Calculated properties

formula  symmetry  system  theory  work function φ [eV]
PtSeTe  P21/m  (001) face, 13.6 Å thick  rev-vdW-DF2  5.02